Computed values

Al₄N₂AsSb (Pmm2, No. 25) by sX-LDA -> calculated energy band gap 0.00 eV
Ti₃CoS₆ (R3̄, No. 148) by PBEsol+DMFT -> calculated energy band gap 0.00 eV; vs measured: Co0.3333TiS2 (alloy): band gap 0 eV (a metal, no gap)
Ba₂CoZnO₂S₂ (P3m1, No. 156), +2.4% biaxial strain parallel to (0001) by HSE06 -> calculated energy band gap 2.71 eV
W2V2STe7 (P3m1), +2% biaxial strain in the (0001) plane, other dimensions held by TM (remark: doubtful) -> calculated energy band gap 0.00 eV
Mg₃Cd₂HgSe₆ (P3m1, No. 156) by SCAN -> calculated energy band gap 1.05 eV
C₅H₄P₂O₃Se₂ (P1̄, No. 2), under 2 GPa by HSE06+D3 -> calculated energy band gap 2.28 eV
Ru6Pt6CuNi3 (Fmm2), on the lattice of Ru6Co6CuNi3 by LDA -> calculated energy band gap 0.00 eV
CuPN₂ (I4̄2d, No. 122), ε_[001] = -2.4%, uniaxial by WC -> calculated energy band gap 1.79 eV
B7N2P5 (I-4m2) by r2SCAN -> calculated energy band gap 0.77 eV
ordered SnS₀.₂Se₀.₆Te₀.₂ (I4mm, No. 107) by PBEsol -> calculated energy band gap 0.00 eV
Ta₃V₃N₁₀ (Amm2, No. 38), -0.5% biaxial strain parallel to (001) by HSE06 -> calculated energy band gap 1.32 eV
FeRh₂In (Pm3̄m, No. 221) by PBEsol -> calculated energy band gap 0.00 eV
CsGaTe2 (Ama2), +0.75% shear strain between [100] and [001] by HLE17 -> calculated energy band gap 1.92 eV
Tl₂HCl (P4/mmm, No. 123) by rVV10 -> calculated energy band gap 0.45 eV
PbGe₃ (P4̄m2, No. 115), under biaxial strain of +1% in the (110) plane, other dimensions fixed by WC -> calculated energy band gap 0.00 eV
HfSi₂O₆ (C222, No. 21), constrained to the GeSi₂O₆ lattice by PBE0@PBE -> calculated energy band gap 7.09 eV
Fe5Si (P-3m1), +0.5% biaxial strain in the (0001) plane by LDA -> calculated energy band gap 0.00 eV
AuInGa₄Se₈ (P4̄2m, No. 111) by HSE06 -> calculated energy band gap 1.02 eV
Ag₈In₃Au (R3m, No. 160) by HSEsol -> calculated energy band gap 0.00 eV
AuCu₅ (P6̄2m, No. 189) by r2SCAN -> calculated energy band gap 0.00 eV
CsIF2 (P63/mmc) by WC -> calculated energy band gap 2.44 eV
Ta₂W₇ (P3̄m1, No. 164) by LDA -> calculated energy band gap 0.00 eV
Ga₄NSb₃ (P3m1, No. 156) by HSE06 -> calculated energy band gap 0.00 eV
Sr2Pt3ZnGe4 (P-4m2) by PBEsol -> calculated energy band gap 0.00 eV